[SevenNet-l3i5 (machine-learned potential)] HgZnTe2 (space group Pmn21), Sb substituting for Te (next to 3 Hg and 1 Zn), 1 in 16: substitution energy = 0.50 eV
[HSE03] triclinic Ge4C (space group No. 2), As_{Ge} (site 4 of 4), substituted fraction x = 1/24: density of states within about 0.4 eV of the Fermi level = 0.101 states/eV per atom
[r2SCAN+SOC] TaWS2Se2, neutral Vac_{Se} (next to 1 Ta and 2 W) in a sheet, 36-atom simulation cell, with respect to the elemental phases (remark: doubtful: it includes the strain energy of another functional's geometry): defect formation energy = 2.66 eV
[r2SCAN+SOC] orthorhombic W3RhB3 (space group No. 63), neutral Vac_{W} (15-fold site), 42-atom host supercell: density of states within about 0.4 eV of the Fermi level = 0.396 states/eV per atom
[vdW-DF-C09] W4Te5S3 (space group Cm): hole mass (harmonic mean over directions) = 1.517 m_e, energy of mixing from WS2 and WTe2 in the P63/mmc structure = 34.13 meV/atom
[SevenNet-0 (machine-learned potential)] orthorhombic Ca2Pt4ZnSn3 (space group No. 21), Cd_{Sn} (4-fold site), substituted fraction x = 1/9 (remark: doubtful): substitution energy = 0.59 eV
[DFT-LDA] VSiSb (space group P4/nmm), (100) surface, 5.3 Å film (remark: doubtful): density of states within about 0.2 eV of the Fermi level = 0.741 states/eV per atom
[HSE06 hybrid DFT] trigonal BiGaTeO6 (space group No. 149), Zn_{Ga}, substituted fraction x = 1/6 (remark: doubtful: it includes the strain energy of another functional's geometry): substitution energy = 3.29 eV